DFT results

DFT (r2SCAN) run on In4NPAs2 in P1, P1 order with 50% unlike pairs finished: energy relative to the Cm order with 46% unlike pairs = -9.415 meV/atom
r2SCAN+D3(BJ) run on AlSe in C2/m (remark: doubtful) finished: volume = 26.2 Å³ per atom